O_i near the a-SiO₂/a-InGaZnO₄ interface, 0.4 Å into the amorphous InGaZnO4 from interface 2, bonded to 1 O + 1 Si at charge +1, bonded to 1 Si + 1 Zn at charge -2
functional: HSE06
remark: one site in one model; the glass itself may hold the carrier; the defect moves or rebonds away from this site; not converged with the cell's size; this method missed its lab check
0/-2 trap level above the valence band edge of amorphous InGaZnO₄: 1.76 eV
trap depth below the conduction band of amorphous InGaZnO₄, 0/-2 transition: 0.87 eV
0/-2 trap level above the valence band edge of amorphous SiO₂: 2.91 eV
trap depth below the conduction band of amorphous SiO₂, 0/-2 transition: 4.56 eV

an O vacancy near the interface of amorphous Al2O3 on amorphous InGaZnO4, 5.1 Å into the amorphous InGaZnO4 from interface 2, at a site bonded to 2 In + 2 Zn
functional: HSE06
remark: one site in one model; a metastable level; the glass itself may hold the carrier; not converged with the cell's size; this method missed its lab check
+1/0 trap level above the valence band edge of amorphous InGaZnO₄: 2.02 eV
trap depth below the conduction band of amorphous InGaZnO₄, +1/0 transition: 0.60 eV
+1/0 trap level above the valence band edge of amorphous Al₂O₃: 1.94 eV
trap depth below the conduction band of amorphous Al₂O₃, +1/0 transition: 3.50 eV

an O vacancy with added F near the interface of amorphous HfO2 on amorphous InGaZnO4, 1.0 Å into the amorphous InGaZnO4 from interface 1
functional: HSE06
remark: one site in one model; one charge is only metastable; includes a wider rearrangement of the stack; this method missed its lab check
+1/0 trap level above the valence band edge of amorphous InGaZnO₄: 4.62 eV
+1/-1 trap level above the valence band edge of amorphous InGaZnO₄: 3.66 eV